DFT results

intermetallic Mg2Pt2Al (space group I4/mmm), wavelength: 633, thickness: 10 by r2SCAN => mean absorption cross section per unit volume of a small sphere in water at wavelengths from 400 to 700 nm 23.0 μm² per μm³, mean absorption cross section per unit volume of a small sphere in water at wavelengths from 700 to 1350 nm 4.0 μm² per μm³, mean interband contribution to Im ε between 800 and 2500 nm 24.9
Mg3NiPt2Sn3 (space group I-4m2), wavelength: 633, thickness: 10 by r2SCAN => mean absorption cross section per unit volume of a small sphere in water at wavelengths from 400 to 700 nm 37.7 μm² per μm³, mean absorption cross section per unit volume of a small sphere in water at wavelengths from 700 to 1350 nm 2.5 μm² per μm³, mean interband contribution to Im ε between 800 and 2500 nm 25.5
intermetallic BaMgSn (space group P4/nmm) by r2SCAN => mean absorption cross section per unit volume of a small sphere in water at wavelengths from 400 to 700 nm 11.5 μm² per μm³
intermetallic Sr4NiPt (space group R-3m), wavelength: 633, thickness: 10 by PBEsol => mean absorption cross section per unit volume of a small sphere in water at wavelengths from 400 to 700 nm 32.8 μm² per μm³, mean absorption cross section per unit volume of a small sphere in water at wavelengths from 700 to 1350 nm 8.1 μm² per μm³, mean interband contribution to Im ε between 800 and 2500 nm 23.7
intermetallic Sr4NiHg (space group F-43m), wavelength: 633, thickness: 10 by r2SCAN => mean absorption cross section per unit volume of a small sphere in water at wavelengths from 400 to 700 nm 34.7 μm² per μm³, mean absorption cross section per unit volume of a small sphere in water at wavelengths from 700 to 1350 nm 6.4 μm² per μm³, mean interband contribution to Im ε between 800 and 2500 nm 31.0
calcium platinum silicide Ca2Pt2Si (space group C2/c), wavelength: 633, thickness: 10 by PBEsol => mean absorption cross section per unit volume of a small sphere in water at wavelengths from 400 to 700 nm 20.9 μm² per μm³, mean absorption cross section per unit volume of a small sphere in water at wavelengths from 700 to 1350 nm 5.1 μm² per μm³, mean interband contribution to Im ε between 800 and 2500 nm 22.1